DFT results

crystal; system; theory; remark; Arrhenius activation energy of the reaction from the adsorbed state at 250 °C [eV]; log k (base 10, k in s⁻¹) for the surface reaction from the adsorbed state at 250 °C; base-10 logarithm of the reverse rate coefficient in s⁻¹ at 250 °C; base-10 logarithm of the reactive sticking coefficient, 250 °C
bare ruthenium(0001); "reaction [C6H4N3]H* + Hf(NMe2)4 → [C6H4N3]Hf(NMe2)3* + HNMe2 (Hf(NMe2)4 = tetrakis(dimethylamido)hafnium) at a full inhibitor layer of benzotriazole (bound by benzotriazole → C6H5N3*; 1.9 per nm²), A = 1.57 nm², P = 10 Pa"; transition-state theory on optB88-vdW//r2SCAN+rVV10; "not checked against measurements; a higher saddle may lie on the way; with estimated vibrations"; 0.47; 8.6; 6.9; -1.7